Simulation summary

Calculations on C14H10O5 (No. 2) with r2SCAN+rVV10 yield an avg. Bader vol. (C) of 9.6 Å³, an avg. Bader vol. (H) of 5.1 Å³ and an avg. Bader vol. (O) of 16.4 Å³.
Calculations on Mg8Ga3 (No. 2) with r2SCAN yield an avg. Bader vol. (Mg) of 8.5 Å³ and an avg. Bader vol. (Ga) of 51.2 Å³.